Calculated properties

We ran PBEsol ΔSCF on r2SCAN+rVV10 geometries on a Cl atom (in Cl3Si; bonded to Si; one of 3 alike) of the adsorbed product of the step O-H* + Si(nPr)Cl3 → O-SiCl3* + C3H8 on amorphous SiO2 with 4.1 OH per nm² (coverage 0.69 per nm²) (remark: not checked against measurements; one small patch, and a learned potential made the glass; the surface is metastable, as it has a lower form; the product may have lower forms) and found that its core-level Cl 2p3/2 binding-energy shift (relative to Cl bonded to Si in gaseous Si(nPr)Cl3) is 0.05 eV.